Ca6Tl5Sn (space group Cmmm); DFT-r2SCAN; colour parameter L*: 84; CIELAB a* (+ red, − green): 4; color parameter b*: 16; C* (CIELAB color): 16
hexagonal PrPdP (space group P6<sub>3</sub>/mmc); DFT-r2SCAN; colour parameter L*: 72; CIELAB a* (+ red, − green): -1; color parameter b*: 12; C* (CIELAB color): 12